Calculated properties

r²SCAN predicts that hexagonal La$_3$Au$_2$Ag$_3$(10$\bar{1}$0) surface (P$\bar{6}$2m) (slab thickness = 19.3 Å) has a mean distance to the closest neighbouring atom of 3.012 Å, a vertical distance between the film's topmost and bottommost nuclei of 17.80 Å and a minimum interatomic distance of 2.879 Å.

r²SCAN predicts that orthorhombic Zr$_3$GeO(1 1 0) surface (Cmcm) (slab thickness = 10.1 Å) has a mean distance to the closest neighbouring atom of 2.340 Å, a vertical distance between the film's topmost and bottommost nuclei of 8.927 Å and a minimum interatomic distance of 2.194 Å.

r²SCAN gives orthorhombic RuRhPtAl$_3$(0 1 0) surface (Amm2) (slab thickness = 6.2 Å) a mean distance to the closest neighbouring atom of 2.561 Å, a vertical distance between the film's topmost and bottommost nuclei of 4.337 Å and a minimum interatomic distance of 2.528 Å.

r²SCAN predicts that hexagonal Mn$_2$AsSb(11$\bar{2}$0) surface (P$\bar{6}$m2) (slab thickness = 3.7 Å) has a mean distance to the closest neighbouring atom of 2.542 Å, a vertical distance between the film's topmost and bottommost nuclei of 2.987 Å and a minimum interatomic distance of 2.487 Å.

HSE gives orthorhombic GaVO$_4$(1 1 0) surface (Cmcm) (slab thickness = 4.6 Å) a mean distance to the closest neighbouring atom of 1.760 Å, a vertical distance between the film's topmost and bottommost nuclei of 2.296 Å and a minimum interatomic distance of 1.666 Å.

GGA-PBEsol gives the (100) surface of EuCrO4 (I41/amd) (3.6 Å film) a mean distance to the closest neighbouring atom of 1.778 Å, a vertical distance between the film's topmost and bottommost nuclei of 2.544 Å and a minimum interatomic distance of 1.642 Å.

r²SCAN predicts that the (010) surface of La6Ru2Zn (C2/m) (10.5 Å film) has a mean distance to the closest neighbouring atom of 2.741 Å, a vertical distance between the film's topmost and bottommost nuclei of 8.176 Å and a minimum interatomic distance of 2.332 Å.

HSE predicts that hexagonal BaCaS$_2$(11$\bar{2}$0) surface (P6$_3$/mmc) (slab thickness = 8.3 Å) has a mean distance to the closest neighbouring atom of 2.802 Å, a vertical distance between the film's topmost and bottommost nuclei of 6.646 Å and a minimum interatomic distance of 2.704 Å.

r2SCAN+rVV10 gives a sheet of Ge2SeTe (Pmc21) (2 layers) a mean distance to the closest neighbouring atom of 2.613 Å and a thickness t measured between outermost atomic centres of 8.840 Å.

r²SCAN predicts that cubic Ca$_2$Rh(1 1 1) surface (Fm$\bar{3}$m) (slab thickness = 11.8 Å) has a mean distance to the closest neighbouring atom of 2.973 Å, a vertical distance between the film's topmost and bottommost nuclei of 10.08 Å and a minimum interatomic distance of 2.962 Å.

r²SCAN gives orthorhombic Mg$_2$ZnSi(0 1 0) surface (Amm2) (slab thickness = 9.7 Å) a mean distance to the closest neighbouring atom of 2.550 Å, a vertical distance between the film's topmost and bottommost nuclei of 8.166 Å and a minimum interatomic distance of 2.385 Å.

HSE predicts that the (100) surface of CdHgS2 (P-4m2) (10.4 Å film) has a mean distance to the closest neighbouring atom of 2.504 Å, a vertical distance between the film's topmost and bottommost nuclei of 8.655 Å and a minimum interatomic distance of 2.458 Å.

GGA-PBEsol gives a (001) film of Zr2C (about 9 Å thick, with Hf for the outermost Zr) a mean distance to the closest neighbouring atom of 2.235 Å, a thickness t measured between outermost atomic centres of 7.044 Å and a shortest interatomic distance between a substituted site and the remainder of the film of 2.203 Å.

r²SCAN gives the (001) surface of RhNi3 (Pmmn) (8.8 Å film) a mean distance to the closest neighbouring atom of 2.465 Å, a vertical distance between the film's topmost and bottommost nuclei of 7.189 Å and a minimum interatomic distance of 2.417 Å.

r²SCAN predicts that tetragonal Ag$_8$As(1 0 0) surface (I4/mmm) (slab thickness = 4.3 Å) has a mean distance to the closest neighbouring atom of 2.794 Å, a vertical distance between the film's topmost and bottommost nuclei of 2.799 Å and a minimum interatomic distance of 2.746 Å.

r²SCAN predicts that orthorhombic Co$_3$B(1 0 0) surface (Pnma) (slab thickness = 12.7 Å) has a mean distance to the closest neighbouring atom of 2.010 Å, a vertical distance between the film's topmost and bottommost nuclei of 12.09 Å and a minimum interatomic distance of 1.916 Å.